First-principles data

[r2SCAN meta-GGA] MgZn7Se8 [F-43m], B on Mg's site, an ordered alloy: Bader charge on B for defect charge state q = +1 = 0.79 e
[r2SCAN meta-GGA] rhombohedral perovskite lanthanum aluminate, B substitutional on Al (B_{Al}) (remark: this charge state isn't settled): Bader charge on B for defect charge state q = +4 = 2.43 e, Bader charge on B for defect charge state q = +2 = 2.42 e, Bader charge on B for defect charge state q = 0 = 2.41 e